Simulation summary

| formula | case | theory | remark | result |
|---|---|---|---|---|
| O vacancy decorated with 2 H atoms near the amorphous HfO₂/amorphous SiO₂ interface | a-SiO₂ side of interface 1, d = 5.5 Å | TASK | one site in one model; the passivant doesn't stay bonded at the defect; its depth differs with its charge; the same calculation in HSE06 missed its lab check | (+4/+2) charge transition level above the a-HfO₂ VBM 0.22 eV; (+2/0) charge transition level above the a-HfO₂ VBM 1.96 eV |
| interstitial hydrogen near the interface between amorphous HfO₂ and the underlying amorphous Al₂O₃ | depth of 1.9 Å in amorphous Al₂O₃ from interface 1, 1 O neighbor(s) in charge state +1, 2 Al neighbor(s) in charge state -1 | HISS | one site in one model; not converged with the cell's size; the same calculation in HSE06 missed its lab check | (+1/-1) charge transition level above the a-HfO₂ VBM 4.48 eV |